We ran PBEsol on HSE06 geometries on interstitial H in monoclinic HfO2 (P21/c) (charge 0, spin 1/2, about C1 symmetry, nucleus: O with 4 Hf at 2.14 to 2.26 Å, 2.47 Å from the atom with the most spin) (remark: this charge is never the stable one) and found that its isotropic ¹⁷O hyperfine coupling a is -6.65 MHz, its axial ¹⁷O hyperfine coupling b (A∥ = a + 2b) is -4.55 MHz and its net spin on the atom (in its Voronoi cell) is 0.027 electrons.
We ran DD-PBE0 on HSE06 geometries on an oxygen-site vacancy (V_{O}) in θ-Al₂O₃ (C2/m) (charge -1, spin 1/2, on the O site with 3 Al at a mean 1.79 Å, about Cs symmetry, nucleus: O with 4 Al at 1.80 to 2.00 Å, 1.96 Å from the atom with the most spin) and found that its isotropic ¹⁷O hyperfine coupling a is -2.89 MHz, its axial ¹⁷O hyperfine coupling b (A∥ = a + 2b) is -0.31 MHz, its quadrupole coupling eQVzz/h of ¹⁷O is -1.04 MHz and its net spin on the atom (in its Voronoi cell) is 0.001 electrons.
We ran r2SCAN on HSE06 geometries on sodium at the indium position (Na_{In}) in bixbyite In₂O₃ (Ia3̄) (charge -1, spin 1/2, on the In site with 6 O at a mean 2.18 Å, about C1 symmetry, nucleus: O with 3 In at 2.16 to 2.40 Å and 1 Na at 2.48 Å, with the most spin) (remark: this charge is never the stable one; in a test radical the isotropic part was over 25% off the all-electron value) and found that its isotropic ¹⁷O hyperfine coupling a is -81.4 MHz and its axial ¹⁷O hyperfine coupling b (A∥ = a + 2b) is -107 MHz.
When F on O's site next to P on Si's site in alpha-quartz SiO2 (P3221) (charge +1, spin 1/2, about C1 symmetry, nucleus: O with 1 P at 1.54 Å and 1 Si at 1.69 Å, 1.54 Å from the atom with the most spin) is calculated with DD-PBE0 on HSE06 geometries (remark: this charge is never the stable one), the isotropic ¹⁷O hyperfine coupling a is -45.6 MHz, the axial ¹⁷O hyperfine coupling b (A∥ = a + 2b) is -20.0 MHz, the quadrupole coupling eQVzz/h of ¹⁷O is -6.95 MHz and the net spin on the atom (in its Voronoi cell) is 0.105 electrons.
When a vacancy–nitrogen defect pair (V_{O}–N_{O}) in rutile GeO₂ (P4₂/mnm) (charge +2, spin 1/2, about C2v symmetry, nucleus: O with 3 Ge at 1.76 to 1.90 Å, 2.99 Å from the atom with the most spin, mean of 2 alike) is calculated with PBEsol on HSE06 geometries, the isotropic ¹⁷O hyperfine coupling a is 0.76 MHz, the axial ¹⁷O hyperfine coupling b (A∥ = a + 2b) is -0.03 MHz, the quadrupole coupling eQVzz/h of ¹⁷O is 7.52 MHz and the net spin on the atom (in its Voronoi cell) is -0.001 electrons.
We ran r2SCAN on HSE06 geometries on Hg on Ga's site in InGaZnO4 (P2/m) (Ga and Zn ordered in rows, charge 0, spin 1/2, about Cs symmetry, nucleus: O with 1 Hg at 2.09 Å and 3 In at 2.19 to 2.22 Å, 4.27 Å from the atom with the most spin) (remark: in a test radical the isotropic part was over 25% off the all-electron value) and found that its isotropic ¹⁷O hyperfine coupling a is -36.7 MHz and its axial ¹⁷O hyperfine coupling b (A∥ = a + 2b) is -23.9 MHz.
We ran HSE06 on titanium at the zirconium position (Ti_{Zr}) in m-ZrO₂ (charge +1, spin 1/2, about C1 symmetry, nucleus: O with 3 Zr at 2.03 to 2.21 Å, 2.78 Å from the atom with the most spin) (remark: a lower, rearranged state exists) and found that its isotropic ¹⁷O hyperfine coupling a is -6.67 MHz, its axial ¹⁷O hyperfine coupling b (A∥ = a + 2b) is -6.38 MHz, its quadrupole coupling eQVzz/h of ¹⁷O is -1.21 MHz, its field-gradient asymmetry η is 0.82, its net spin on the atom (in its Voronoi cell) is 0.035 electrons and its net s spin on the atom (in its PAW sphere) is 0.001 electrons.
When copper at the hafnium position (Cu_{Hf}) in HfZrO₄ (Pc) (polar orthorhombic phase, Hf and Zr in alternate (001) planes, charge 0, spin 3/2, about C1 symmetry, nucleus: O with 1 Cu at 2.05 Å, 2 Zr at 2.13 to 2.33 Å and 1 Hf at 2.24 Å, 2.05 Å from the atom with the most spin) is calculated with r2SCAN on HSE06 geometries (remark: a lower, rearranged state exists; in a test radical the isotropic part was over 25% off the all-electron value), the isotropic ¹⁷O hyperfine coupling a is -17.7 MHz and the axial ¹⁷O hyperfine coupling b (A∥ = a + 2b) is -8.46 MHz.